Task: estimate the RPBE on r2SCAN geometries result for Ni migration by the vacancy mechanism in NbSi2 (space group P6222) (on Si's site, paired with a vacancy of Si) (remark: not checked against measurements; activation energies built on it missed their lab check).
Answer: migration barrier (along [001]) 0.70 eV, upper bound on the migration barrier (in all three dimensions) 1.00 eV and top of the highest hop in which the guest moves (above the lowest guest-vacancy pair) 0.70 eV

Task: estimate the PBEsol on HSE06 geometries result for Mg on Si's site next to interstitial O in 4H-SiC (space group P63mc) (4H polytype, charge +1, spin 1/2, on the quasi-cubic site of Si, about C1 symmetry, nucleus: Si with 4 C at 1.86 to 1.88 Å, 1.86 Å from the atom with the most spin, the higher in isotropic coupling's size of 2 such).
Answer: net spin on the atom (in its Voronoi cell) 0.006 electrons

Task: estimate the DFT-HSE06 result for H_i in the interfacial region of Si3N4 on Si(111) (0.6 Å into the amorphous Si3N4 from interface 1, bonded to 1 N at charge +1, bonded to 1 Si at charge -1) (remark: one site in one model; its depth differs with its charge).
Answer: net spin moment (charge state +1) 0.00 μB, length of the H atom's shortest bond, to N (charge state +1) 1.013 Å and intrinsic atomic orbital (IAO) charge of the H atom (charge state +1) 0.32 e

Q: What does harmonic transition-state theory on optB88-vdW//rev-vdW-DF2 give for MoCl5* + Al* → MoCl4* + AlCl* on Mo(321) (5.4 Al/nm² precoverage) (1.11 nm² cell) (remark: the same calculation in rev-vdW-DF2 missed its lab check on clean surfaces' barriers; it may split as it lands; may be too fast, as any rise to the separated fragments isn't counted)?
A: The log10 of the forward rate constant in s⁻¹ (200 °C, per site at unit coverages) is 11.4, the log10 of the forward rate constant in s⁻¹ (300 °C, per site at unit coverages) is 11.7 and the log10 of the forward rate constant in s⁻¹ (400 °C, per site at unit coverages) is 11.9.

Task: estimate the G0W0@ωB97X-D3(BJ)//ωB97X-D3(BJ) result for gaseous TiCl3(OH) (name: trichloro(hydroxo)titanium) (remark: not checked against measurements).
Answer: binding energy of occupied level 1 (counted from the highest, with levels of like energy grouped) 11.7 eV, binding energy of occupied level 2 (counted from the highest, with levels of like energy grouped) 11.9 eV, binding energy of occupied level 3 (counted from the highest, with levels of like energy grouped) 12.7 eV, binding energy of occupied level 4 (counted from the highest, with levels of like energy grouped) 12.8 eV, binding energy of occupied level 5 (counted from the highest, with levels of like energy grouped) 13.2 eV and binding energy of occupied level 6 (counted from the highest, with levels of like energy grouped) 13.7 eV

Task: estimate the ωB97X-D3(BJ) result for the transition state of the gas-phase oxidative addition Ni(CO)3 + PH3 → NiH(PH2)(CO)3 (singlet path, step 2 of 2).
Answer: magnitude of the imaginary frequency 507 cm-1, C-P distance (additional bond between the two reactants) 3.03 Å, C-P Mayer bond order (additional bond between the two reactants) 0.12, C-H distance (additional bond between the two reactants) 2.02 Å, C-H Mayer bond order (additional bond between the two reactants) 0.12 and total Hirshfeld charge on the first reactant's atoms 0.20 e

Q: What does r2SCAN+rVV10 on rev-vdW-DF2 geometries give for an ordered monolayer of the carboxylic acid C12H25NO2 (R-COOH → RCOO* + ½ H2, R = 11-aminoundecyl) on adsorbate-free Au(111) surface (remark: not checked against measurements; without the herringbone reconstruction; a small difference, which magnifies errors)?
A: The reaction energy per added molecule (on going from 3.92 to 4.58 per nm², negative if favourable) is -0.5 eV and the reaction energy per added molecule (on going from 4.58 to 5.49 per nm², negative if favourable) is -1.8 eV.

Task: estimate the DFT-r2SCAN result for an O atom (bonded to 3 Ga; 2.35 Å from the defect) at interstitial H (charge -1; as H on metal; nearest metals Ga at 1.6 Å, Ga at 2.3 Å, Ga at 2.6 Å, Ga at 3.0 Å and Ga at 3.2 Å) in amorphous Ga-Zn oxide (Ga:Zn = 5:1) (remark: such values missed their lab check; a learned potential made the glass; usually not the lowest form at this charge).
Answer: quadrupole coupling C_Q of ¹⁷O 5.51 MHz and field-gradient asymmetry η 0.31

Task: estimate the transition-state theory on ωB97M-V//r2SCAN+rVV10 result for the ligand transfer F* + Al(CH3)3 → CH3* + AlF(CH3)2, which hands CH3 to a top In atom (originally bonded to 3 O and 3 F; already with 2 CH3 in place of as many F; already 2.7 Å from its original site) on fluorinated (111) facet of bixbyite In2O3 carrying 3.4 F per square nanometre (1.78 nm² cell) (remark: r2SCAN+rVV10 missed its lab check on barriers; a higher saddle may lie on the way; the products lie above the transition state; the reagent may bind far more strongly at the surface's O).
Answer: log10 of the rate constant of crossing the barrier in s⁻¹ (from the adsorbed state, 150 °C) 2.5, log10 of the rate constant of crossing the barrier in s⁻¹ (from the adsorbed state, 250 °C) 4.5 and log10 of the rate constant of crossing the barrier in s⁻¹ (from the adsorbed state, 350 °C) 5.8

Task: estimate the ωB97M-V//ωB97X-D3(BJ) result for the gas-phase abstraction Rh(EtCp)(chd) + CH3 → Rh(cyclo[CH2CHCHCHCHCH])(EtCp) + CH4 (chd: 1,3-cyclohexadiene) (remark: this method missed its lab check on transition metals' reaction enthalpies).
Answer: reaction enthalpy at 298 K -101.7 kJ/mol, Gibbs energy of reaction at 100 °C and 1 bar -102.5 kJ/mol, Gibbs energy of reaction at 200 °C and 1 bar -102.5 kJ/mol, Gibbs energy of reaction at 300 °C and 1 bar -102.3 kJ/mol and Gibbs energy of reaction at 400 °C and 1 bar -102.0 kJ/mol

Q: What does r2SCAN ΔSCF on r2SCAN+rVV10 geometries give for a B atom (bonded to 3 H, and to O of the surface) of intact adsorbed BH3 on (0001) surface of α-quartz (SiO2) with 9.7 geminal silanol groups per nm² (coverage 0.70 per nm²) (remark: its lab check passed, but had no case like this)?
A: The core-level B 1s binding energy (from the vacuum level of the adsorbate-free surface, calibrated to one measured line) is 194.67 eV.

Task: estimate the RPBE result for Mo migration along the hcp Ru (11-21)[1-100] symmetric tilt GB (remark: the same calculation in r2SCAN missed its lab check).
Answer: migration barrier of the pair of substitutional Mo and a vacancy on Ru sites (along [1-100]) 1.37 eV and migration barrier of the pair of substitutional Mo and a vacancy on Ru sites (along [11-2-6]) 1.37 eV

Task: estimate the optB88-vdW//rev-vdW-DF2 result for the reaction IrCl3* → IrCl2* + Cl* on Si-terminated IrSi(011) (axes b < a < c) precovered with 8.3 I per nm² (1.57 nm² cell) (remark: the same calculation in rev-vdW-DF2 missed its lab check on clean surfaces' barriers; the layer rearranges into a higher form than its reference, and a lower one may exist; it may split as it lands; only an estimate, as no saddle converged).
Answer: activation barrier from the adsorbed reactant 0.22 eV

Q: What does RPBE on r2SCAN geometries give for one impact of a neutral 25 eV Ar atom on ML WSe2 (incident along the normal, aimed at a point 0.1 Å from the middle of the widest gap between the top atoms, on a line that passes 1.81 Å from Se at the top and 1.94 Å from Se at the top, slab at 0 K, at the moment of the greatest force on the projectile) (remark: not checked against measurements; one trajectory, not a mean)?
A: The potential energy (relative to the slab at rest and the projectile far away) is 12.53 eV.

Task: estimate the DD-PBE0 on HSE06 geometries result for the magnesium–beryllium complex (Mg_{Al}–Be_{Al}) in wurtzite aluminum nitride (space group P63mc) (charge 0, spin 1, about C1 symmetry, nucleus: N with 3 Al at 1.88 to 1.89 Å, with the most spin).
Answer: isotropic ¹⁴N hyperfine coupling a 10.5 MHz, axial ¹⁴N hyperfine coupling b (A∥ = a + 2b) 17.7 MHz, quadrupole coupling eQVzz/h of ¹⁴N 5.76 MHz and net spin on the atom (in its Voronoi cell) 0.765 electrons

Task: estimate the r2SCAN molecular dynamics result for one impact of a neutral 50 eV Xe atom on clean monoclinic HfO2(-111) surface (incident along the normal, on a line that passes 0.80 Å from O 1.2 Å below the top and 1.59 Å from Hf 1.2 Å below the top, slab at 0 K) (remark: not checked against measurements; one trajectory, not a mean).
Answer: number of the slab's bonds left broken (between the atoms that remain, after relaxing) 9 and number of new bonds in the slab (between the atoms that remain, after relaxing) 11